Calculations on the (110) surface of MoSi2-type Ti2Pd in I4/mmm (6.6 Å film) with DFT-PBE yield an average nearest-neighbor distance ⟨dNN⟩ of 2.682 angstrom, a film thickness measured between the outermost atomic centers of 4.306 angstrom and a separation of the closest pair of atoms of 2.658 angstrom.

Calculations on the (11-20) surface of GaAlSb2 in R3m (6.5 Å film) with DFT-PBEsol yield an average nearest-neighbor distance ⟨dNN⟩ of 2.655 angstrom, a film thickness measured between the outermost atomic centers of 4.891 angstrom and a separation of the closest pair of atoms of 2.637 angstrom.

With DFT-PBEsol, we obtain for a (0001) film of CaMg2Sb2 (about 8 Å thick, with Cd for the outermost Mg) an average nearest-neighbor distance ⟨dNN⟩ of 2.844 angstrom, a vertical distance between the top and bottom atoms of 4.869 angstrom and a first-neighbor distance from a substitutional site to the film's host atoms of 2.736 angstrom.

With DFT (r2SCAN), we obtain for chalcopyrite CdGeAs2 (110) (12.6 Å film) an average nearest-neighbor distance ⟨dNN⟩ of 2.471 angstrom, a film thickness measured between the outermost atomic centers of 11.59 angstrom and a separation of the closest pair of atoms of 2.326 angstrom.

Calculations on Ni6MoSi6 (10-11) in P6/mmm, #191 (11.0 Å film) with DFT-PBE yield an average nearest-neighbor distance ⟨dNN⟩ of 2.343 angstrom, a film thickness measured between the outermost atomic centers of 9.619 angstrom and a separation of the closest pair of atoms of 2.266 angstrom.

Calculations on Ni3Sn-type Mg3Cd (10-11) (7.4 Å film) with DFT-PBEsol yield an average nearest-neighbor distance ⟨dNN⟩ of 2.978 angstrom, a film thickness measured between the outermost atomic centers of 6.788 angstrom and a separation of the closest pair of atoms of 2.938 angstrom.

Calculations on IrNiSi2 (110) in Pmm2, #25 (4.5 Å film) with DFT-PBEsol yield an average nearest-neighbor distance ⟨dNN⟩ of 2.328 angstrom, a film thickness measured between the outermost atomic centers of 2.490 angstrom and a separation of the closest pair of atoms of 2.295 angstrom.

With DFT-PBEsol, we obtain for MnFe (110) in Pm-3m, #221 (3.9 Å film) (remark: doubtful) an average nearest-neighbor distance ⟨dNN⟩ of 2.417 angstrom, a film thickness measured between the outermost atomic centers of 2.475 angstrom and a separation of the closest pair of atoms of 2.417 angstrom.

Calculations on rock-salt PbSe (001) (12.2 Å film) with DFT-PBEsol yield an average nearest-neighbor distance ⟨dNN⟩ of 2.860 angstrom, a film thickness measured between the outermost atomic centers of 9.036 angstrom and a separation of the closest pair of atoms of 2.846 angstrom.

Calculations on a 2D form of Hf2TiS6 in C2/m, #12 (2 layers) with PBE+D3(BJ) yield an average nearest-neighbor distance ⟨dNN⟩ of 2.477 angstrom, a vertical distance between the top and bottom atoms of 8.719 angstrom and an average interlayer spacing of 5.724 angstrom.

Calculations on LaNiGa2 (100) in Cmmm, #65 (4.3 Å film) with DFT-PBE yield an average nearest-neighbor distance ⟨dNN⟩ of 2.528 angstrom, a film thickness measured between the outermost atomic centers of 3.454 angstrom and a separation of the closest pair of atoms of 2.360 angstrom.

Calculations on a sheet of SnCrTe3 with DFT (LDA) yield an average nearest-neighbor distance ⟨dNN⟩ of 2.701 angstrom, a vertical distance between the top and bottom atoms of 3.368 angstrom, a unit cell dimension a of 6.880 angstrom and an average distance from Sn to its 4 nearest neighbors of 2.750 angstrom.

With DFT (r2SCAN), we obtain for HgP4 (010) in P2_1/c, #14 (13.0 Å film) an average nearest-neighbor distance ⟨dNN⟩ of 2.258 angstrom, a film thickness measured between the outermost atomic centers of 12.11 angstrom and a separation of the closest pair of atoms of 2.143 angstrom.

Calculations on Si2CGe (11-20) in P3m1, #156 (3.5 Å film) with DFT-PBE yield an average nearest-neighbor distance ⟨dNN⟩ of 1.932 angstrom, a film thickness measured between the outermost atomic centers of 2.871 angstrom and a separation of the closest pair of atoms of 1.778 angstrom.

Calculations on ThReB4 (010) in Cmmm, #65 (4.8 Å film) with DFT (r2SCAN) yield an average nearest-neighbor distance ⟨dNN⟩ of 2.035 angstrom, a film thickness measured between the outermost atomic centers of 3.788 angstrom and a separation of the closest pair of atoms of 1.759 angstrom.

With DFT-PBE, we obtain for a 2D form of V3CrO4Cl4 an average nearest-neighbor distance ⟨dNN⟩ of 2.097 angstrom, a vertical distance between the top and bottom atoms of 5.150 angstrom, a unit cell dimension a of 6.619 angstrom, a unit cell dimension b of 7.628 angstrom, an average distance from Cr to its 4 nearest neighbors of 2.015 angstrom and an average distance from V to its 4 nearest neighbors of 2.035 angstrom.

With DFT-PBE, we obtain for the (100) surface of TiVO4 in Pmn21 (7.3 Å film) an average nearest-neighbor distance ⟨dNN⟩ of 1.781 angstrom, a film thickness measured between the outermost atomic centers of 5.918 angstrom and a separation of the closest pair of atoms of 1.670 angstrom.

Calculations on Mg5S4Te (100) in I-4m2, #119 (4.1 Å film) with DFT-PBEsol yield an average nearest-neighbor distance ⟨dNN⟩ of 2.398 angstrom, a film thickness measured between the outermost atomic centers of 4.170 angstrom and a separation of the closest pair of atoms of 2.339 angstrom.

Calculations on SiO2 (010) in Cc, #9 (13.1 Å film) with DFT (r2SCAN) yield an average nearest-neighbor distance ⟨dNN⟩ of 1.581 angstrom, a film thickness measured between the outermost atomic centers of 11.67 angstrom and a separation of the closest pair of atoms of 1.528 angstrom.

With DFT-PBEsol, we obtain for MoGaAs (100) in I4mm, #107 (8.2 Å film) an average nearest-neighbor distance ⟨dNN⟩ of 2.606 angstrom, a film thickness measured between the outermost atomic centers of 6.942 angstrom and a separation of the closest pair of atoms of 2.537 angstrom.

Calculations on TiCu (11-20) in P-6m2, #187 (4.1 Å film) with DFT-PBE yield an average nearest-neighbor distance ⟨dNN⟩ of 2.599 angstrom, a film thickness measured between the outermost atomic centers of 2.620 angstrom and a separation of the closest pair of atoms of 2.519 angstrom.

With DFT-PBE, we obtain for a (010)-oriented film of Ni2GeSi (about 12 Å thick (on the ordered crystal's own axes), with Sn for the outermost Ge) an average nearest-neighbor distance ⟨dNN⟩ of 2.322 angstrom, a vertical distance between the top and bottom atoms of 10.34 angstrom and a first-neighbor distance from a substitutional site to the film's host atoms of 2.616 angstrom.

With PBE+D3(BJ), we obtain for a 2D form of Ga2TeSe in Cm, #8 (1 layer) an average nearest-neighbor distance ⟨dNN⟩ of 2.510 angstrom, a vertical distance between the top and bottom atoms of 5.425 angstrom, a unit cell dimension a of 3.948 angstrom and a unit cell dimension b of 22.79 angstrom.

With DFT-PBE, we obtain for GaBSb2 (11-20) in R3m, #160 (4.0 Å film) an average nearest-neighbor distance ⟨dNN⟩ of 2.328 angstrom, a film thickness measured between the outermost atomic centers of 2.988 angstrom and a separation of the closest pair of atoms of 2.207 angstrom.

With DFT-PBE, we obtain for ThCr2Si2-type BaRu2As2 (101) in I4/mmm, #139 (11.9 Å film) an average nearest-neighbor distance ⟨dNN⟩ of 2.618 angstrom, a film thickness measured between the outermost atomic centers of 10.73 angstrom and a separation of the closest pair of atoms of 2.386 angstrom.

Calculations on a (010)-oriented film of BeNi3Al2 (about 12 Å thick ({110} on the underlying cubic axes), with Ga for the outermost Al) with DFT-PBE yield an average nearest-neighbor distance ⟨dNN⟩ of 2.358 angstrom, a vertical distance between the top and bottom atoms of 10.30 angstrom and a first-neighbor distance from a substitutional site to the film's host atoms of 2.471 angstrom.

Calculations on Au2In3Sn (10-11) in R-3m, #166 (8.0 Å film) with DFT-PBEsol yield an average nearest-neighbor distance ⟨dNN⟩ of 2.780 angstrom, a film thickness measured between the outermost atomic centers of 7.487 angstrom and a separation of the closest pair of atoms of 2.677 angstrom.

Calculations on RhCuAl4 (100) in I422, #97 (8.9 Å film) with DFT (LDA) yield an average nearest-neighbor distance ⟨dNN⟩ of 2.453 angstrom, a film thickness measured between the outermost atomic centers of 7.607 angstrom and a separation of the closest pair of atoms of 2.412 angstrom.

Calculations on CaBe2Ge2-type LaNi2As2 (100) (6.4 Å film) with DFT-PBE yield an average nearest-neighbor distance ⟨dNN⟩ of 2.503 angstrom, a film thickness measured between the outermost atomic centers of 4.800 angstrom and a separation of the closest pair of atoms of 2.317 angstrom.

Calculations on AlV (11-20) in P-6m2, #187 (4.1 Å film) with DFT-PBEsol yield an average nearest-neighbor distance ⟨dNN⟩ of 2.484 angstrom, a film thickness measured between the outermost atomic centers of 2.842 angstrom and a separation of the closest pair of atoms of 2.238 angstrom.

With DFT-PBEsol, we obtain for CdHg2Te3 (010) in Imm2, #44 (6.9 Å film) an average nearest-neighbor distance ⟨dNN⟩ of 2.774 angstrom, a film thickness measured between the outermost atomic centers of 4.963 angstrom and a separation of the closest pair of atoms of 2.759 angstrom.

Calculations on FeNi3B2 (110) in Fmm2, #42 (7.2 Å film) with DFT-PBEsol (remark: not the ground state) yield an average nearest-neighbor distance ⟨dNN⟩ of 2.019 angstrom, a film thickness measured between the outermost atomic centers of 6.293 angstrom and a separation of the closest pair of atoms of 1.949 angstrom.